DFT results

formula, theory, electron self-trapping energy [eV], energy of the self-trapped electron level below the conduction band edge [eV], small electron polaron binding energy on a metal or metalloid site [eV]
columbite-type CaNb2O6, r2SCAN meta-GGA, 0.59, 1.47, 0.59